First-principles data

* two-atom system of uncharged Al and Tc in free space, lowest electronic state found, head-on collision, by centre-of-mass energy: scalar-relativistic Hartree-Fock (remark: not checked against measurements) distance of closest approach (at 1000 eV) 0.514 Å, distance of closest approach (at 3000 eV) 0.3424 Å
* two-atom system of uncharged Ti and Br in free space, lowest electronic state found, head-on collision, by centre-of-mass energy: scalar-relativistic MP2 (remark: not checked against measurements) distance of closest approach (at 1 eV) 1.761 Å, distance of closest approach (at 3 eV) 1.693 Å, distance of closest approach (at 10 eV) 1.536 Å, distance of closest approach (at 30 eV) 1.321 Å, distance of closest approach (at 100 eV) 1.041 Å, distance of closest approach (at 300 eV) 0.794 Å